First-principles data

Within r²SCAN, the (100) surface of TiMoGe2Si2 in C2 (4.2 Å film) is found to have a computed band gap of 0.00 eV. tetragonal NiMo (101) in P4/mmm, tetragonal (t_film = 10.7 Å) was studied in GGA-PBE, where its computed band gap equals 0.00 eV. monoclinic Ni2GeSi (001) in P21/m, monoclinic (t_film = 17.3 Å) was studied in r²SCAN, where its computed band gap equals 0.00 eV. Experiment gives P3N5 (amorphous) an optical gap of 5.1 eV (film, approximate value). γ-P3N5 in Imm2 was studied in PBE0@PBE, where its computed band gap equals 4.90 eV. In experiments on bulk AlN (zincblende, F-43m), the band gap is 5.4 eV (indirect). Within PBE0@PBE, zinc blende AlN (110) (t_film = 10.9 Å) is found to have a computed band gap of 4.51 eV. Within optB86b-vdW, fluorite-type CoSi2 (111) (t_film = 18.4 Å) is found to have a computed band gap of 0.00 eV. monoclinic Mo2Ti (010) in P21/m, monoclinic (t_film = 6.6 Å) was studied in GGA-PBEsol, where its computed band gap equals 0.00 eV. Within GGA-PBE, orthorhombic Hf4CN (010) in Cmmm, orthorhombic (t_film = 7.6 Å) is found to have a computed band gap of 0.00 eV. Within HSE06, 2H-CoAgO2 (11-20) (t_film = 7.1 Å) is found to have a computed band gap of 1.81 eV. The (001) surface of PdAg2 in Immm (13.0 Å film) was studied in revPBE, where its computed band gap equals 0.00 eV. Within GGA-PBEsol, cubic La3Ca4Sr in Im-3m, cubic is found to have a computed band gap of 0.00 eV. Within GLLB-SC, In4P3As in Amm2 is found to have a computed band gap of 0.70 eV. A 2D sheet of monoclinic Bi3SbSe2Te4 in Cm, monoclinic (1-layer) was studied in HSEsol, where its computed band gap equals 1.36 eV. Within r²SCAN, a sheet of BiSbSe3 in R3m (1 layer) is found to have a computed band gap of 0.99 eV. As measured, bulk BP (adamantine, F-43m) has a band gap of 2.0 eV (300 K). cubic BP (110) (t_film = 6.4 Å) was studied in HSE06@PBE, where its computed band gap equals 1.43 eV. orthorhombic PdRbCsBrCl5 in Imm2, orthorhombic was studied in HSE06, where its computed band gap equals 2.02 eV. Within HSE06, a (11-20)-oriented film of AlInN2 (around 8 Å in thickness, indices relative to the ordered structure's axes, outermost In exchanged for Sc) is found to have a computed band gap of 2.71 eV. Measurements on ZrO2 (phase not stated) find a band gap of 5.8 eV (indirect). rutile-type ZrO2 in P42/mnm, tetragonal was studied in LDA, where its computed band gap equals 3.56 eV. Within HSE06, monoclinic VTaO5 (001) in P21/m, monoclinic (t_film = 12.4 Å) is found to have a computed band gap of 1.89 eV. cubic NiLuP in F-43m, cubic was studied in GGA-PBE, where its computed band gap equals 0.53 eV. trigonal In2PSb (11-20) in P3m1, trigonal (t_film = 8.7 Å) was studied in GGA-PBE, where its computed band gap equals 1.17 eV. Within GGA-PBEsol, triclinic ZrHf2Si3N8 in P1, triclinic is found to have a computed band gap of 2.60 eV. A 2D sheet of monoclinic W2S3Se in Cm, monoclinic (number of layers: 2) was studied in HSE06, where its computed band gap equals 1.84 eV. tetragonal ZrMg4GeO8 in I-4, tetragonal was studied in r²SCAN, where its computed band gap equals 3.89 eV.